Ru<sub>2</sub>CoAl<sub>3</sub> (P4/mmm) | DFT-LDA | density of electronic states g(E) within roughly 0.2 eV on either side of the Fermi level 0.660 states/eV per atom
GaAl<sub>3</sub>N<sub>3</sub>P (Cm), biaxially strained by -1.5% in the (010) plane | DFT (PBEsol) | lowest zone-center optical phonon frequency (negative if imaginary) 132.5 cm-1
Ba<sub>4</sub>Sn<sub>3</sub>GeO<sub>12</sub> (P1) | MACE-MPA-0 (machine-learned potential) | isotropic shear modulus μ (Hill approximation) 26.13 GPa | Hill-averaged Young's modulus 67.01 GPa | highest zone-center phonon frequency of the computed cell 716.8 cm-1 | ν<sub>VRH</sub> 0.282 | polycrystalline longitudinal sound velocity 4.095 km/s | transverse elastic wave velocity in the polycrystal 2.256 km/s
Ti3GeO8 (P-4m2) | hybrid DFT (HSE06) (remark: doubtful: it includes the strain energy of another functional's geometry) | heat of formation -2.81 eV atom⁻¹
BiSbSe<sub>3</sub> (P2<sub>1</sub>/m) | DD-RSH-CAM | calculated energy gap 0.95 eV
ordered NiSe<sub>0.25</sub>Te<sub>0.75</sub> (R3m) | PET-OMat-S (machine-learned potential) | heat of formation -0.11 eV atom⁻¹
Ga<sub>2</sub>AlB<sub>2</sub>As<sub>5</sub> (R3m) | hybrid DFT (HSE06) | mean atomic volume 19.1 Å^3/atom
B<sub>2</sub>NAs (I-42d) | AFQMC | cohesive energy 5.133 eV atom⁻¹